Computed values

When the (100) surface plane of orthorhombic Fe3Al2 (Fdd2, No. 43) (8.6 Å film) is calculated with HSE06 (remark: doubtful: the cells may differ in a second way, such as a distortion that only some of them made, so their differences needn't come from the stated change), the work function is 4.75 eV.
We ran HSEsol on the (010) surface plane of orthorhombic TiVO4 (Imm2, No. 44) (9.4 Å film) and found that its largest spin moment on one atom is 0.936 μB.
When a neutral Se vacancy in Ni3InSnSe2 (R-3m) (28-atom cell, from the pure elements) is calculated with GAM, the formation energy is 1.33 eV.
When monoclinic V2CrS6 (C2/m, No. 12) is calculated with rVV10, the density of states within about 0.2 eV of the Fermi level is 0.522 states/eV per atom, the spin polarisation near the Fermi level is -39.86 % and the largest spin moment on one atom is 2.016 μB.
When sulfur substituting for arsenic (SAs) (site 1 of 2) in orthorhombic In5N2As3 (Imm2, No. 44) (1 in 9) is calculated with r²SCAN+SOC, the density of states within about 0.4 eV of the Fermi level is 0.116 states/eV per atom.
When the (110) surface plane of orthorhombic HgZnSSe (P2221, No. 17) (12.2 Å film) is calculated with HSE06, the calculated smallest direct gap is 1.903 eV.
When a neutral H interstitial in 2H-VSe2 (P63/mmc) (24-atom cell, V-rich) is calculated with r²SCAN+D3(BJ), the formation energy is 0.06 eV.
When a (10-10)-oriented film of Hf6ZnSn2 (about 13 Å thick (on the ordered crystal's own axes), with Pb for the outermost Sn) is calculated with HSE06, the work function is 4.01 eV.